| crystal | symmetry | functional | result |
|---|---|---|---|
| HgCd2In2Br6 | #10 | r2SCAN+rVV10 | minimum Cd–Br interatomic distance 2.68 Å; minimum Hg–In interatomic distance 2.79 Å |
| Hf3Zr3FeAl2 | #189 | DFT (r2SCAN) | minimum Hf–Fe interatomic distance 2.58 Å; minimum Zr–Al interatomic distance 2.94 Å |
| Rb4Ce3US8 | #166 | r2SCAN+rVV10 | minimum U–S interatomic distance 2.85 Å; minimum Ce–S interatomic distance 2.88 Å; minimum Rb–S interatomic distance 3.34 Å |
| NiSc7I12 | #148 | r2SCAN+rVV10 | minimum Ni–Sc interatomic distance 2.46 Å; minimum Sc–I interatomic distance 2.93 Å |
| C14H11CrNO2 | #2 | r2SCAN+rVV10 | minimum H–C interatomic distance 1.08 Å; minimum C–O interatomic distance 1.17 Å; minimum N–C interatomic distance 1.35 Å; shortest C–C distance 1.38 Å; minimum Cr–C interatomic distance 1.80 Å |
| YSc3Ag2 | Pmc21 | DFT (r2SCAN) | minimum Sc–Ag interatomic distance 2.73 Å; minimum Y–Ag interatomic distance 2.92 Å |
| V6W3Ru | #11 | DFT (r2SCAN) | minimum V–Ru interatomic distance 2.59 Å; shortest V–V distance 2.59 Å; minimum V–W interatomic distance 2.59 Å |
| Sc3AuC | #140 | DFT (r2SCAN) | minimum Sc–C interatomic distance 2.26 Å; minimum Sc–Au interatomic distance 2.86 Å |
| RbC10 | #204 | DFT (r2SCAN) | shortest C–C distance 1.42 Å; minimum Rb–C interatomic distance 3.29 Å |
| Tl2PuTeSe4 | P2/m | r2SCAN+rVV10 | minimum Pu–Se interatomic distance 2.79 Å; minimum Te–Se interatomic distance 2.84 Å; minimum Tl–Se interatomic distance 3.11 Å |
| Ba2MnPt4Ga3 | #115 | DFT (r2SCAN) | minimum Pt–Ga interatomic distance 2.56 Å; minimum Mn–Pt interatomic distance 2.62 Å; minimum Ba–Pt interatomic distance 3.42 Å |
| Ca3ScSe4 | #65 | DFT (r2SCAN) | minimum Sc–Se interatomic distance 2.81 Å; minimum Ca–Se interatomic distance 2.90 Å |
| La7Sb | #225 | DFT (r2SCAN) | shortest La–La distance 3.61 Å; minimum La–Sb interatomic distance 3.61 Å |
| V2O3 | #14 | r2SCAN+U | minimum V–O interatomic distance 1.92 Å |
| Ba4Ni | #221 | DFT (r2SCAN) | minimum Ba–Ni interatomic distance 3.17 Å; shortest Ba–Ba distance 4.48 Å |
| Tl3UBr6 | P21/c | r2SCAN+U | minimum U–Br interatomic distance 2.92 Å; minimum Tl–Br interatomic distance 3.27 Å |
| C18H14O4 | P-1 | r2SCAN+rVV10 | minimum C–H interatomic distance 1.08 Å; minimum C–O interatomic distance 1.22 Å; shortest C–C distance 1.37 Å |
| Cs3NaMn2Cl9 | P-3m1 | r2SCAN+U+rVV10 | minimum Mn–Cl interatomic distance 2.41 Å; minimum Na–Cl interatomic distance 2.71 Å; minimum Cs–Cl interatomic distance 3.55 Å |
| AlTeBr | #12 | r2SCAN+rVV10 | minimum Al–Br interatomic distance 2.27 Å; minimum Al–Te interatomic distance 2.65 Å |
| La12Cu5In | #71 | DFT (r2SCAN) | shortest Cu–Cu distance 2.59 Å; minimum La–Cu interatomic distance 2.96 Å; minimum La–In interatomic distance 3.51 Å |
| La4RuCu | #15 | DFT (r2SCAN) | minimum La–Ru interatomic distance 2.60 Å; minimum La–Cu interatomic distance 3.04 Å |
| La2YMg | #44 | DFT (r2SCAN) | minimum Y–Mg interatomic distance 3.24 Å; minimum La–Mg interatomic distance 3.40 Å |
| Ag3Au4Sn2 | #2 | DFT (r2SCAN) | shortest Au–Au distance 2.86 Å; shortest Ag–Ag distance 2.88 Å; minimum Ag–Au interatomic distance 2.91 Å; minimum Au–Sn interatomic distance 2.92 Å |
| CsNa2WBr8 | #2 | r2SCAN+U+rVV10 | minimum W–Br interatomic distance 2.44 Å; minimum Na–Br interatomic distance 2.74 Å; minimum Cs–Br interatomic distance 3.65 Å |
| CaSc2Zn6 | #191 | DFT (r2SCAN) | shortest Zn–Zn distance 2.45 Å; minimum Sc–Zn interatomic distance 3.00 Å; minimum Ca–Zn interatomic distance 3.05 Å |
| Ba2CuAl7 | #115 | DFT (r2SCAN) | shortest Al–Al distance 2.63 Å; minimum Cu–Al interatomic distance 2.63 Å; minimum Ba–Al interatomic distance 3.46 Å |
| C6H18Cl3InO3S3 | #2 | r2SCAN+rVV10 | minimum H–C interatomic distance 1.09 Å; minimum O–S interatomic distance 1.53 Å; minimum In–O interatomic distance 2.20 Å; minimum In–Cl interatomic distance 2.46 Å |
| KSm(SO4)2 | #2 | DFT (r2SCAN) | minimum S–O interatomic distance 1.47 Å; minimum Sm–O interatomic distance 2.37 Å; minimum K–O interatomic distance 2.63 Å |
| LiPdIrF6 | #163 | DFT (r2SCAN) | minimum Ir–F interatomic distance 2.00 Å; minimum Li–F interatomic distance 2.00 Å; minimum Pd–F interatomic distance 2.20 Å |
| LiThBr4 | #10 | r2SCAN+rVV10 | minimum Li–Br interatomic distance 2.70 Å; minimum Th–Br interatomic distance 2.86 Å |
| TaV2Ru | #216 | DFT (r2SCAN) | minimum Ta–Ru interatomic distance 2.66 Å; minimum Ta–V interatomic distance 2.66 Å; shortest V–V distance 2.66 Å |
| K4U3PuO12 | #12 | r2SCAN+U | minimum U–O interatomic distance 2.05 Å; minimum Pu–O interatomic distance 2.21 Å; minimum K–O interatomic distance 3.00 Å |